Calculated properties

Crystal, Symmetry, System, Theory, Unit-cell parameter a [Å], Lattice parameter b [Å], Lattice parameter c [Å], Mean distance between the dopant and its 3 nearest neighbours [Å], Lattice volume change on a per-atom basis [%]
ZrPtS2Te2, Pm, "Br_Te (next to 2 Pt and 1 Zr), 1 in 8", rev-vdW-DF2, 6.199, 3.774, 6.089, 2.723, -0.772